| formula | space group | functional | result |
|---|---|---|---|
| lanthanum nickel boride (LaNi₃B) | Imma, #74 | r²SCAN | average atomic basin volume of lanthanum from Bader analysis 20.9 Å^3; average atomic basin volume of nickel from Bader analysis 14.0 Å^3; average atomic basin volume of boron from Bader analysis 8.8 Å^3 |
| palladium gold arsenide (Pd₃AuAs₈) | R-3, #148 | r²SCAN | average atomic basin volume of palladium from Bader analysis 17.1 Å^3; average atomic basin volume of gold from Bader analysis 20.3 Å^3; average atomic basin volume of arsenic from Bader analysis 19.1 Å^3 |
| C₂₀H₃₀Cl₂O₂P₂Pt | P-1, #2 | r2SCAN+rVV10 | average atomic basin volume of platinum from Bader analysis 25.1 Å^3; average atomic basin volume of hydrogen from Bader analysis 6.3 Å^3; average atomic basin volume of carbon from Bader analysis 10.4 Å^3; average atomic basin volume of phosphorus from Bader analysis 9.2 Å^3; average atomic basin volume of oxygen from Bader analysis 17.0 Å^3; average atomic basin volume of chlorine from Bader analysis 30.1 Å^3 |
| TaPt₆Zn intermetallic | P4/mmm, #123 | r²SCAN | average atomic basin volume of tantalum from Bader analysis 11.4 Å^3; average atomic basin volume of platinum from Bader analysis 16.6 Å^3; average atomic basin volume of zinc from Bader analysis 10.3 Å^3 |
| D022 TaNi₃ | I4/mmm, #139 | r²SCAN | average atomic basin volume of tantalum from Bader analysis 12.6 Å^3; average atomic basin volume of nickel from Bader analysis 11.8 Å^3 |
| CuCoV4O12 | P1 | r2SCAN+U | average atomic basin volume of copper from Bader analysis 9.1 Å^3; average atomic basin volume of cobalt from Bader analysis 9.1 Å^3; average atomic basin volume of vanadium from Bader analysis 7.4 Å^3; average atomic basin volume of oxygen from Bader analysis 15.5 Å^3 |
| BaAg₂Bi₂ intermetallic | P2₁/m, #11 | r2SCAN+rVV10 | average atomic basin volume of barium from Bader analysis 29.0 Å^3; average atomic basin volume of silver from Bader analysis 23.8 Å^3; average atomic basin volume of bismuth from Bader analysis 33.5 Å^3 |
| yttrium bismuth antimonide (Y₂BiSb) | R-3m, #166 | r2SCAN+rVV10 | average atomic basin volume of yttrium from Bader analysis 17.1 Å^3; average atomic basin volume of bismuth from Bader analysis 44.1 Å^3; average atomic basin volume of antimony from Bader analysis 42.9 Å^3 |
| rubidium scandium protactinium sulfide (Rb₃Sc₃PaS₈) | R-3m, #166 | r2SCAN+rVV10 | average atomic basin volume of rubidium from Bader analysis 27.3 Å^3; average atomic basin volume of scandium from Bader analysis 10.3 Å^3; average atomic basin volume of protactinium from Bader analysis 19.7 Å^3; average atomic basin volume of sulfur from Bader analysis 31.5 Å^3 |
| LaMgCu₂ intermetallic | R-3m, #166 | r²SCAN | average atomic basin volume of lanthanum from Bader analysis 24.8 Å^3; average atomic basin volume of magnesium from Bader analysis 8.0 Å^3; average atomic basin volume of copper from Bader analysis 25.4 Å^3 |
| ZrSbSe₄ | C2/m, #12 | r2SCAN+rVV10 | average atomic basin volume of zirconium from Bader analysis 13.5 Å^3; average atomic basin volume of antimony from Bader analysis 19.3 Å^3; average atomic basin volume of selenium from Bader analysis 32.0 Å^3 |
| C₁₉H₁₅ClN₂O | P-1, #2 | r2SCAN+rVV10 | average atomic basin volume of carbon from Bader analysis 10.6 Å^3; average atomic basin volume of hydrogen from Bader analysis 5.9 Å^3; average atomic basin volume of oxygen from Bader analysis 16.2 Å^3; average atomic basin volume of nitrogen from Bader analysis 15.5 Å^3; average atomic basin volume of chlorine from Bader analysis 30.5 Å^3 |
| Zr8Pt3Ag | P4/mmm | r²SCAN | average atomic basin volume of zirconium from Bader analysis 17.4 Å^3; average atomic basin volume of platinum from Bader analysis 25.2 Å^3; average atomic basin volume of silver from Bader analysis 24.5 Å^3 |
| silver zirconium fluoride (Ag₂ZrF₆) | C2/c, #15 | r²SCAN | average atomic basin volume of silver from Bader analysis 18.2 Å^3; average atomic basin volume of zirconium from Bader analysis 9.2 Å^3; average atomic basin volume of fluorine from Bader analysis 12.1 Å^3 |
| MnIr₂ intermetallic | Cm, #8 | r²SCAN | average atomic basin volume of manganese from Bader analysis 10.0 Å^3; average atomic basin volume of iridium from Bader analysis 16.0 Å^3 |
| Sr₂Ir₄Ge₃Sb | P-4m2, #115 | r²SCAN | average atomic basin volume of strontium from Bader analysis 17.1 Å^3; average atomic basin volume of iridium from Bader analysis 23.6 Å^3; average atomic basin volume of germanium from Bader analysis 15.9 Å^3; average atomic basin volume of antimony from Bader analysis 19.4 Å^3 |